{"formula": "KSbS2O8", "sg": "P2_1/c", "xc": "r2SCAN with spin–orbit coupling", "spin splitting of the valence band [meV]": 0.00, "valence-band spin-splitting strength α_v [eV Å]": 0.00, "SOC-induced conduction-band spin splitting [meV]": 0.00, "spin-splitting coefficient α_CB [eV Å]": 0.00}